Simulation summary

With DD-PBE0, we obtain for interstitial H in amorphous In-Ga-Zn oxide (In:Ga:Zn = 5:1:3) (24 sampled sites that can trap electrons, Fermi level at the conduction band minimum) (remark: a learned potential made the glass) a fraction of sites with stable charge state +1 of 100 %.

With HSE06 (relaxed in HSE06), we obtain for a V_O filled by one H in amorphous Ga-Zn-O, Ga:Zn = 2:1 (24 sampled sites that can trap electrons, Fermi level at the conduction band minimum) (remark: a learned potential made the glass; not checked against measurements) a fraction of sites with stable charge state +1 of 75 % and a fraction of sites with stable charge state -1 of 25 %.

Calculations on H_i defect in amorphous In-Ga-Zn oxide, cation ratio In:Ga:Zn = 2:3:1 (29 sampled sites that can trap electrons, Fermi level at the conduction band minimum) with HSE06 (relaxed in HSE06) (remark: a learned potential made the glass) yield a fraction of sites with stable charge state +1 of 100 %.

Calculations on interstitial hydrogen in amorphous indium gallium oxide (In:Ga = 2:1) (32 sampled sites that can trap electrons, Fermi level at the conduction band minimum) with DD-PBE0 (remark: a learned potential made the glass) yield a fraction of sites with stable charge state +1 of 100 %.

Calculations on interstitial hydrogen in amorphous indium gallium oxide (In:Ga = 3:1) (29 sampled sites that can trap electrons, Fermi level at the conduction band minimum) with HSE06 (relaxed in HSE06) (remark: a learned potential made the glass) yield a fraction of sites with stable charge state +1 of 100 %.

With HSE06, we obtain for H_i defect in amorphous In-Ga-Zn oxide, cation ratio In:Ga:Zn = 1:3:6 (32 sampled sites that can trap electrons, Fermi level at the conduction band minimum) (remark: a learned potential made the glass) a fraction of sites with stable charge state +1 of 97 % and a fraction of sites with stable charge state -1 of 3 %.

Calculations on H_i defect in amorphous In-Ga-Zn oxide, cation ratio In:Ga:Zn = 4:1:1 (24 sampled sites that can trap electrons, Fermi level at the conduction band minimum) with HSE06 (relaxed in HSE06) (remark: a learned potential made the glass) yield a fraction of sites with stable charge state +1 of 100 %.

Calculations on interstitial H in amorphous In-Zn oxide (In:Zn = 1:3) (28 sampled sites that can trap electrons, Fermi level at the conduction band minimum) with r2SCAN (remark: a learned potential made the glass) yield a fraction of sites with stable charge state +1 of 100 %.